Calculated properties

CdZn4SeTe4 [Imm2, #44], (100)-oriented surface, 6.4 Å thick layer / BEEF-vdW (remark: doubtful: it includes the strain energy of another functional's geometry) / surface energy σ 0.31 J/m²
Zr2C [R-3m, #166], (11-20)-oriented surface, 8.3 Å thick layer / LDA (remark: doubtful: it includes the strain energy of another functional's geometry) / surface energy σ 2.73 J/m²
Co2AgCu [R3m], (11-20) surface, 5.2 Å film / r²SCAN+rVV10 (remark: doubtful: it includes the strain energy of another functional's geometry) / surface energy σ 1.87 J/m²
GeSiO4 [P-421m], (001) surface, 5.6 Å film / SevenNet-l3i5 (machine-learned potential) / surface energy σ 0.75 J/m²
Sb5Se8 [F-43m], (001) surface, 11.7 Å film / r2SCAN / surface energy σ 0.11 J/m²
Sc2RhGa3 [P63/mmc, #194], (10-10)-oriented surface, 13.6 Å thick layer / PBEsol / surface energy σ 1.39 J/m²
ordered GaP0.8As0.2 [I-4m2, #119], (100)-oriented surface, 3.9 Å thick layer / HSE06 / surface energy σ 0.62 J/m²
Sr2Pd4As3 [I-4m2, #119], (100)-oriented surface, 4.3 Å thick layer / LDA (remark: doubtful: it includes the strain energy of another functional's geometry) / surface energy σ 1.28 J/m²